cubic O3SrTi (Pm-3m, No. 221), -1.5% uniaxial strain along [111]; rigid-ion Morse (force field); E_strain 2.611 meV/atom; axial stress under uniaxial loading (tensile positive) -4.630 GPa
LiO3Ta (Cmcm, No. 63); AM05; calculated band gap 3.7 eV; vs experiment: LiO3Ta (R3c): band gap 4.6 eV
h-BN (P63/mmc), -2% biaxial strain in the (0001) plane; rev-vdW-DF2 (remark: doubtful); orientationally averaged effective hole mass (harmonic average) 0.903 m0
Fe2MnNi6Pd3 (Pmm2, No. 25), +2.4% biaxial strain in the (001) plane; PBE; DOS near EF (about ±0.4 eV) 0.799 states/eV per atom; degree of spin polarisation around EF -45.97 %; maximum site-projected spin moment 3.536 μB
ordered Mg0.5Zn0.5GeO3 (R3, No. 146); HSE06@PBE; calculated minimum vertical band gap 4.977 eV
CuO3Ta (R-3c, No. 167); PBEsol; theoretical density 8.868 g/cm³; mean nearest-neighbor separation 1.978 Å; lattice parameter a 5.168 Å; c-axis lattice parameter 14.21 Å; average nearest-neighbor distance at the 6-coordinate Cu site 2.419 Å
Ta2MoCo9 (R3m), +0.8% biaxial strain in the (0001) plane; revPBE; DOS near EF (about ±0.4 eV) 0.963 states/eV per atom
C2HfW3 (P63/mmc, No. 194), +2% biaxial strain in the (0001) plane; LAK; DOS near EF (about ±0.4 eV) 0.693 states/eV per atom
CoPd2RuSi8 (P4mm, No. 99); MACE-MPA-0 (machine-learned potential); ΔHf -0.3 eV atom⁻¹
NaLiSc2Te4 (P4/mmm); PBE; lattice parameter a 6.030 Å; c-axis lattice parameter 5.851 Å; theoretical density 4.919 g/cm³; mean nearest-neighbor separation 2.926 Å
AlAs, +1% biaxial strain in the (001) plane, other dimensions held; PBE; mean nearest-neighbor separation 2.499 Å; shortest bond length from As to its first coordination sphere 2.499 Å; longest As bond length in the first coordination shell 2.499 Å
ErMn6Sn4Ge2 (P6/mmm); PBE; lattice parameter a 5.337 Å; c-axis lattice parameter 8.700 Å
Ba2TaSnO6 (P4/mmm); PBE; ΔHf -2.5 eV atom⁻¹
ordered Sc0.5Al0.5N (P3m1, No. 156), on the lattice of GaAlN2; r2SCAN; static relative permittivity 10
TaAlN2 (P-6); SevenNet-0 (machine-learned potential); ΔHf -0.8 eV atom⁻¹
FeMnNiPt (Pmmm, No. 47); PBE; ΔHf -0.1 eV atom⁻¹